First-principles data

Compound  Space group  Method  Result
La4C3  I-43d, No. 220  DFT-HSE06  calculated lowest direct bandgap 0.75 eV; calculated band gap including spin-orbit coupling 0.58 eV
BaY2O4  Pnma  DFT-HSE06  calculated lowest direct bandgap 4.86 eV; calculated band gap including spin-orbit coupling 4.85 eV; volumetric mass density 5.81 g/cm³; formation energy with respect to competing phases -19 meV per atom
SrCuScS3  Cmcm, No. 63  DFT-HSE06  calculated lowest direct bandgap 2.13 eV
Ti3O3(AsO4)2  C2/c, No. 15  DFT-HSE06  calculated lowest direct bandgap 4.89 eV; calculated band gap including spin-orbit coupling 4.88 eV; volumetric mass density 2.78 g/cm³; formation energy with respect to competing phases 28 meV per atom